First-principles data

cubic ZnSe, silver on the zinc site by r2SCAN → d_min(Ag–Se), q = 0 2.57 Å, off-center distance of the Ag dopant, charge state 0 0.01 Å, d_min(Ag–Se), q = -1 2.56 Å, off-center distance of the Ag dopant, charge state -1 0.06 Å